{"formula": "Y-substituted wurtzite Zn0.67Mg0.33O (cation-site fraction 12.5%) with compensating cation vacancies (cation-site fraction 6.25%)", "case": "no applied stress, one SQS realization with cell contents Zn23Mg16Y6O48", "xc": "HSE06 on r²SCAN+rVV10 geometries", "remark": "this method missed its lab check", "calculated bandgap (counting any defect levels) [eV]": 3.44}
{"formula": "diffusion of the pair of substitutional S and a vacancy on Ni sites in bulk NiAl", "xc": "DFT (PBEsol)", "remark": "the same calculation in r2SCAN missed its lab check", "migration barrier E_m [eV]": 2.70}
{"formula": "clean Cu2O(111) slab", "case": "surface Cu atom (bonded to 2 H and O, and to C of the adsorbate; 0.7 Å below the adsorbate-free surface's top heavy atom) beside reacted AlEt3 (split into C4H10Al (on Cu and O) and C2H5O (with O from the slab, with no bond to the surface)), at a coverage of 0.81/nm²", "xc": "r²SCAN ΔSCF on r²SCAN+rVV10 geometries", "remark": "its lab check passed, but had no case like this; another termination may be more stable; the surface is metastable, as it has a lower form; other products may be lower; less sure for a transition metal in a compound", "ΔBE(Cu 2p3/2) vs. the substrate peak [eV]": 0.61, "initial-state part of BE(Cu 2p3/2) − BE(substrate Cu 2p3/2) [eV]": -0.01, "final-state contribution to the Cu 2p3/2 core-level shift relative to the substrate peak [eV]": 0.62}
{"formula": "MoF6(ads) → MoF5(ads) + F(ads) on tetragonal MoSi2(110) (Mo/Si termination)", "xc": "r²SCAN+rVV10//rev-vdW-DF2", "remark": "the same calculation in rev-vdW-DF2 missed its lab check; DFT didn't follow the whole path", "forward barrier E_a,fwd, referenced to the adsorbed reactant [eV]": 0.31, "saddle-point energy with respect to the gaseous reactant [eV]": -2.24}
{"formula": "OH adsorbed on CsCl-type RuSi(110), Ru/Si termination, O precoverage 10.3 nm⁻²", "case": "slab cell with a surface area of 0.97 nm²", "xc": "RPBE//rev-vdW-DF2", "remark": "the same calculation in rev-vdW-DF2 missed its lab check on clean surfaces; the surface itself rearranges; the layer rearranges into a lower form than its reference; may include a further rebuilding of the surface", "formation energy referenced to gas-phase H2O and H2 [eV]": -0.43, "coverage-induced change in adsorption energy from the clean surface (positive if weaker) [eV]": -0.29}
{"formula": "amorphous InGaZnO_x (In/Ga/Zn molar ratio 1/4/1)", "case": "O vacancy holding one H (charge -1; with two electrons trapped on metals)", "xc": "r2SCAN meta-GGA", "remark": "not checked against measurements; a learned potential made the glass; with the core hole its sign may differ; some sites may ionize in a larger cell; some sites include a lasting rearrangement of the glass; most sites are probably less stable than at charge +1", "site-to-site 1σ variation in the initial-state O 1s CLS for 26 sites, each an average over O within 4 Å of the defect, relative to the same atoms without the defect [eV]": 0.08}
{"formula": "amorphous InGaZnO_x (In/Ga/Zn molar ratio 1/1/2)", "case": "O atom (neighbours Ga at 1.90 Å (which has 4 O), Zn at 1.94 Å (4 O), Ga at 2.06 Å (5 O), In at 2.41 Å (5 O)), pristine, quenched model 8, 1 eV broadening, energies calibrated against the measured ZnO peak", "xc": "r²SCAN with half a core hole", "remark": "not checked against measurements; a learned potential made the glass", "σ_peak (O K-edge absorption, 1st of 3 peaks) [Mb]": 1.21, "O K-edge XAS intensity at the top of peak 2 of 3 (as a cross section) [Mb]": 1.17, "oxygen K-edge X-ray absorption cross section at peak 3 of 3 [Mb]": 0.42}
{"formula": "Ru", "sg": "P63/mmc", "case": "Cl-Cl pair (Cl off-centre on a vacant Ru site), 96-site supercell", "xc": "r2SCAN meta-GGA", "remark": "not checked against measurements; may include binding to the vacancy beside Cl; the two sharing one site, which wasn't tried, may be lower; only an order of magnitude, with no vibrational entropy", "base-10 logarithm of the mass-action constant for pair formation at 100 °C (dilute solution, concentrations per host atom)": 16.3, "base-10 logarithm of the mass-action constant for pair formation at 400 °C (dilute solution, concentrations per host atom)": 9.2}